GaIn₂PSb₂ in P3m1, No. 156 was studied in DFT-r2SCAN, where its formation energy per atom equals -0.24 eV/atom.

Sn₂NiOsNb₂ in I4̄2d, No. 122 was studied in MS1 (remark: doubtful: it includes the strain energy of another functional's geometry), where its formation energy per atom equals -0.31 eV/atom.

Within HSE06+D3(BJ), HgCdSb₄S₈ in C2/m, No. 12 is found to have a formation energy per atom of -0.43 eV/atom.

Within vdW-DF-C09, CdLiRbF₆ in P312, No. 149 is found to have a formation energy per atom of -2.09 eV/atom.

Sn₅SSe₂Te₂ in I4mm, No. 107 was studied in DFT-PBEsol, where its formation energy per atom equals -0.35 eV/atom.

Within DFT-r2SCAN, Ti₃HfGe₂C₆ in P3m1, No. 156 is found to have a formation energy per atom of -0.09 eV/atom.

Within DFT-PBEsol, Mg4Pt2InAl in P-6m2 is found to have a formation energy per atom of -0.60 eV/atom.

AlW₂HfN₄ in P3m1, No. 156 was studied in DFT-r2SCAN, where its formation energy per atom equals -0.70 eV/atom.

GaYN₂ in R3m, No. 160 was studied in DFT-HSE06, where its formation energy per atom equals -0.85 eV/atom.

InZnBa₄ in P4/mmm, No. 123 was studied in PET-MAD-S 1.6 (machine-learned potential), where its formation energy per atom equals -0.28 eV/atom.

Within DFT-HSE06, ZnPb3Sn2Te6 in C2/m (remark: doubtful: it includes the strain energy of another functional's geometry) is found to have a formation energy per atom of -0.35 eV/atom.

Within PET-OMat-S (machine-learned potential), SnAu₂Ba₂SbGe₄ in Amm2, No. 38 is found to have a formation energy per atom of -0.46 eV/atom.

AlHf₅C₂ in P6̄m2, No. 187 was studied in OFR2 (remark: doubtful: it includes the strain energy of another functional's geometry), where its formation energy per atom equals -0.68 eV/atom.

Bi₂AsP₅S₁₂ in Pm, No. 6 was studied in PET-MAD-S 1.6+D3(BJ) (machine-learned potential), where its formation energy per atom equals -0.20 eV/atom.

Within RPA@r2SCAN, Ga3BN2P2 in P3m1 is found to have a formation energy per atom of -0.33 eV/atom.

NiNbSi in P6̄2m, No. 189 was studied in MACE-MPA-0 (machine-learned potential), where its formation energy per atom equals -0.67 eV/atom.

CrZnO₄ in P2/c, No. 13 was studied in DFT-r2SCAN, where its formation energy per atom equals -1.61 eV/atom.

GaKCsCl₅ in Imm2, No. 44 was studied in BLYP, where its formation energy per atom equals -1.62 eV/atom.

PtNi₂B₃ in C2/m, No. 12 was studied in PET-OMat-S (machine-learned potential), where its formation energy per atom equals -0.10 eV/atom.

SnRb₂BrCl₃I₂ in Fmm2, No. 42 was studied in DFT-r2SCAN, where its formation energy per atom equals -1.50 eV/atom.

Pt₅YAs in P4/mmm, No. 123 was studied in AM05 (remark: doubtful: it includes the strain energy of another functional's geometry), where its formation energy per atom equals -0.69 eV/atom.

TiHf₃C₄ in Cmmm, No. 65 was studied in r2SCAN+rVV10, where its formation energy per atom equals -1.12 eV/atom.

Y2AgAu in Fm-3m was studied in DFT-r2SCAN (remark: doubtful: it includes the strain energy of another functional's geometry), where its formation energy per atom equals -0.66 eV/atom.

Within SevenNet-l3i5 (machine-learned potential), BaMg4Ge2Si in P4/mmm is found to have a formation energy per atom of -0.35 eV/atom.

Within DFT-HSE06, Ga7N3Sb2As2 in P1 is found to have a formation energy per atom of -0.13 eV/atom.

AlPtO₄ in Cmmm, No. 65 was studied in SevenNet-l3i5 (machine-learned potential), where its formation energy per atom equals -1.44 eV/atom.

PbCu₂SeTe₂ in Cmc2₁, No. 36 was studied in DFT (LDA) (remark: doubtful: it includes the strain energy of another functional's geometry), where its formation energy per atom equals -0.07 eV/atom.

Zr₃Te in Pm3̄n, No. 223 was studied in SCAN (remark: doubtful: it includes the strain energy of another functional's geometry), where its formation energy per atom equals -0.44 eV/atom.

PdNiCa in Imma, No. 74 was studied in r2SCAN+rVV10 (remark: doubtful: it includes the strain energy of another functional's geometry), where its formation energy per atom equals -0.42 eV/atom.

Within MACE-MPA-0 (machine-learned potential), AuSrBaSb in F4̄3m, No. 216 is found to have a formation energy per atom of -0.93 eV/atom.

Within DFT-r2SCAN, Cs2TeBr4I2 in C2/m is found to have a formation energy per atom of -1.28 eV/atom.

Within rVV10, ZnIr₂Mg₃Si₂ in P3m1, No. 156 is found to have a formation energy per atom of -0.50 eV/atom.